Computed values

A C atom (bonded to O and 2 Co) of intact adsorbed dicobalt hexacarbonyl tert-butylacetylene on clean Ge(100)-p(2×2) surface with asymmetric dimers (coverage 0.78 per nm²) was studied in r2SCAN on r2SCAN+rVV10 geometries (remark: partly dissociated, with a bond stretched by over 18%; less sure, as electrons probably drifted into a level that the hole pulls down), where its net Bader charge of the core-ionized carbon atom, core-hole charge included equals 0.26 e and its increase in the adsorbate's Bader electron population with the core hole (an overestimate of the charge transfer) equals 0.39. Within r2SCAN on r2SCAN+rVV10 geometries, a C atom (in a molecule with no bond to the surface; bonded to H, 2 C and Hf; one of 5 alike) of intact adsorbed HfCp(NMe2)3 on β-Si₃N₄(0001) surface with 6.0 NH₂ and 6.0 NH groups per nm² (coverage 0.67 per nm²) is found to have a C Bader charge (ground state) of -0.17 e, a net Bader charge of the core-ionized carbon atom, core-hole charge included of -1.29 e, an increase in the adsorbate's Bader electron population with the core hole (an overestimate of the charge transfer) of 0.05 and a highest minus lowest initial-state C 1s core-level shift (CLS) among like atoms of 0.09 eV. Within r2SCAN on r2SCAN+rVV10 geometries, a C atom (bonded to 3 H and N; one of 8 alike) of intact adsorbed Ti(NMe2)4 on (2×1)-reconstructed Si(100) surface with each dimer atom capped by one F (coverage 0.85 per nm²) (remark: partly dissociated, with a bond stretched by over 18%; at best metastable, as a reacted form is lower) is found to have a C Bader charge (ground state) of 0.37 e, a net Bader charge of the core-ionized carbon atom, core-hole charge included of -0.77 e, an increase in the adsorbate's Bader electron population with the core hole (an overestimate of the charge transfer) of 0.12 and a highest minus lowest initial-state C 1s core-level shift (CLS) among like atoms of 0.90 eV. Within r²SCAN, Ga_Si–P_C in 4H-SiC (4H polytype, charge 0, on the C site with 4 Si at 1.89 Å and the Si site with 4 C at 1.89 to 1.90 Å) is found to have a mean Bader charge on 2 C atoms at 4.1 Å from the defect centre of -2.77 e and an atoms-in-molecules (AIM) charge of one carbon atom 5.3 Å from the defect's center of -2.79 e. Within r2SCAN on r2SCAN+rVV10 geometries, a C atom (bonded to 2 H and 2 C; one of 4 alike) of intact adsorbed HexSH on hydroxylated anatase TiO₂(001) surface (4.7 terminal OH/nm²) (coverage 0.78 per nm²) (remark: the real surface's full reconstruction is left out) is found to have a C Bader charge (ground state) of 0.09 e, a net Bader charge of the core-ionized carbon atom, core-hole charge included of -1.04 e, an increase in the adsorbate's Bader electron population with the core hole (an overestimate of the charge transfer) of 0.08 and a highest minus lowest initial-state C 1s core-level shift (CLS) among like atoms of 0.60 eV. A C atom (bonded to 3 H and C; one of 4 alike) of intact adsorbed Si(OEt)4 on clean TiN(100) surface (coverage 0.86 per nm²) was studied in r2SCAN on r2SCAN+rVV10 geometries, where its C Bader charge (ground state) equals -0.02 e and its highest minus lowest initial-state C 1s core-level shift (CLS) among like atoms equals 0.16 eV. Within r2SCAN on r2SCAN+rVV10 geometries, a C atom (in C7H11HfN; bonded to 3 H and N; one of 2 alike) of the adsorbed product of the step O-H* + O-Hf(C5H5)(NMe2)2* → (O)2Hf(C5H5)(NMe2)* + HNMe2 (earlier: HfCp(NMe2)3 binds at O-H and loses NMe2 as HNMe2) on hydroxylated monoclinic HfO₂ (001) facet with 7.6 μ-OH groups per nm² (coverage 0.95 per nm²) (remark: the product may have lower forms) is found to have a C Bader charge (ground state) of 0.35 e, a net Bader charge of the core-ionized carbon atom, core-hole charge included of -0.77 e, an increase in the adsorbate's Bader electron population with the core hole (an overestimate of the charge transfer) of 0.16 and a highest minus lowest initial-state C 1s core-level shift (CLS) among like atoms of 0.11 eV. Within r2SCAN on r2SCAN+rVV10 geometries, a C atom (in C6H13O3V; bonded to 3 H and C; C-C 1.52 Å; one of 2 alike) of the adsorbed product of the step O-VO(OiPr)2* + H → O-VO(OiPr)(OCMe2)* + H2 (earlier: VO(OiPr)3 binds at O-H and loses OiPr as iPrOH) on α-cristobalite SiO₂(101) with 4.9 Q³ silanols/nm² (coverage 0.61 per nm²) (remark: the product may have lower forms) is found to have a C Bader charge (ground state) of -0.04 e, a net Bader charge of the core-ionized carbon atom, core-hole charge included of -1.09 e, an increase in the adsorbate's Bader electron population with the core hole (an overestimate of the charge transfer) of 0.07 and a highest minus lowest initial-state C 1s core-level shift (CLS) among like atoms of 0.07 eV. A C atom (bonded to 2 F and C, and to Ga of the surface) of intact adsorbed hexafluorobutadiene on clean GaAs(110) surface (coverage 0.74 per nm²) was studied in r2SCAN on r2SCAN+rVV10 geometries, where its C Bader charge (ground state) equals 0.89 e, its net Bader charge of the core-ionized carbon atom, core-hole charge included equals 0.18 e and its increase in the adsorbate's Bader electron population with the core hole (an overestimate of the charge transfer) equals 0.43. Within r²SCAN, C migration by the interstitial mechanism in WN [Pm-3m] (on the way C takes a site of N and pushes that atom out, at the highest saddle for diffusion in three dimensions, C next to 1 N) is found to have a C Bader charge of -0.33 e and a C Bader volume of 6.7 Å3. Within r2SCAN on r2SCAN+rVV10 geometries, a C atom (bonded to 2 C and N) of intact adsorbed aniline on fluorinated wurtzite ZnO(10-10), with 11.9 F per nm² (coverage 0.75 per nm²) (remark: the surface is metastable, as it has a lower form; a bond of the surface opens) is found to have a C Bader charge (ground state) of 0.25 e, a net Bader charge of the core-ionized carbon atom, core-hole charge included of -0.89 e and an increase in the adsorbate's Bader electron population with the core hole (an overestimate of the charge transfer) of 0.10. Within r2SCAN on r2SCAN+rVV10 geometries, a C atom (bonded to 2 H, C and Ga; C-C 1.53 Å, C-Ga 2.05 Å; one of 2 alike) of intact adsorbed GaEt3 on Co(0001) (clean surface) (coverage 1.19 per nm²) (remark: at best metastable, as a reacted form is lower) is found to have a C Bader charge (ground state) of -0.40 e, a net Bader charge of the core-ionized carbon atom, core-hole charge included of -1.17 e and an increase in the adsorbate's Bader electron population with the core hole (an overestimate of the charge transfer) of 0.58. A C atom (bonded to 2 C and Co, and to Cu of the surface) of intact adsorbed dicobalt hexacarbonyl tert-butylacetylene on Cu(111) (clean surface) (coverage 0.67 per nm²) was studied in r2SCAN on r2SCAN+rVV10 geometries (remark: partly dissociated, with a bond stretched by over 18%), where its C Bader charge (ground state) equals -0.25 e, its net Bader charge of the core-ionized carbon atom, core-hole charge included equals -1.08 e and its increase in the adsorbate's Bader electron population with the core hole (an overestimate of the charge transfer) equals 0.97. Within r2SCAN on r2SCAN+rVV10 geometries, a C atom (bonded to 3 H and Ga; C-Ga 2.00 Å; one of 2 alike) of intact adsorbed GaMe3 on AlN(10-10) with coadsorbed NH₂ and H, one on each first-layer Al and N atom, respectively (coverage 1.08 per nm²) is found to have a C Bader charge (ground state) of -0.39 e, a net Bader charge of the core-ionized carbon atom, core-hole charge included of -1.20 e and an increase in the adsorbate's Bader electron population with the core hole (an overestimate of the charge transfer) of 0.12. A C atom (in C5H5MgO3; bonded to H, O and 2 C; one of 2 alike) of the adsorbed product of the step O-Mg(C5H5)* + O3 → O-Mg(C5H5O3)* (earlier: MgCp2 binds at O-H and loses Cp as CpH) on hydroxylated (111) surface of MgO with a bridging OH coverage of 13.1 nm⁻² (coverage 1.09 per nm²) was studied in r2SCAN on r2SCAN+rVV10 geometries (remark: the product may have lower forms), where its C Bader charge (ground state) equals 0.42 e, its net Bader charge of the core-ionized carbon atom, core-hole charge included equals -0.58 e and its increase in the adsorbate's Bader electron population with the core hole (an overestimate of the charge transfer) equals 0.09. Within r2SCAN on r2SCAN+rVV10 geometries, a C atom (bonded to 3 H and C; one of 12 alike) of intact adsorbed Hf(OtBu)4 on Ru(0001), with a quarter layer of O in hcp hollows (2×2) (coverage 0.57 per nm²) (remark: a bond of the surface opens) is found to have a C Bader charge (ground state) of 0.01 e, a net Bader charge of the core-ionized carbon atom, core-hole charge included of -1.07 e, an increase in the adsorbate's Bader electron population with the core hole (an overestimate of the charge transfer) of 0.37 and a highest minus lowest initial-state C 1s core-level shift (CLS) among like atoms of 0.68 eV. one carbon atom introduced into the amorphous W₂C structure (in one cell, at the highest saddle of the easiest endless path, with nearby atoms W 1.92, W 1.92, W 2.07, W 2.13 Å away) was studied in r²SCAN (remark: a learned potential made the glass), where its q_Bader(C) equals -1.33 e, its estimated partial volume per C atom equals 9.8 Å3 and its max. host atom displacement (W moves most) equals 0.32 Å. A C atom (in a molecule with no bond to the surface; bonded to 3 H and Si; one of 3 alike) of intact adsorbed trimethyl(pyrrolidino)silane on hydroxyl-terminated α-Al₂O₃(0001) at a bridging OH coverage of 15.3 nm⁻² (coverage 0.73 per nm²) was studied in r2SCAN on r2SCAN+rVV10 geometries, where its C Bader charge (ground state) equals -0.71 e, its net Bader charge of the core-ionized carbon atom, core-hole charge included equals -1.42 e, its increase in the adsorbate's Bader electron population with the core hole (an overestimate of the charge transfer) equals 0.06 and its highest minus lowest initial-state C 1s core-level shift (CLS) among like atoms equals 0.14 eV. Within r2SCAN on r2SCAN+rVV10 geometries, a C atom (in C12H10Co2O6; bonded to 3 C and Co) of reacted dicobalt hexacarbonyl tert-butylacetylene (rearranged) on Mo(110), with half a layer of O in threefold hollows (2×1) (coverage 0.55 per nm²) (remark: other products may be lower) is found to have a C Bader charge (ground state) of -0.08 e, a net Bader charge of the core-ionized carbon atom, core-hole charge included of -1.21 e and an increase in the adsorbate's Bader electron population with the core hole (an overestimate of the charge transfer) of 0.74.